First-principles data

We ran r²SCAN on N substituting for Se in hexagonal YSeH in P-6m2 (1 in 8) (remark: doubtful: the moment doesn't fit the electron count, so bands are partly filled on this k-mesh) and found that its total magnetic moment per cell is 0.778 μ_B and its max. atomic spin moment m_s is 0.475 μ_B.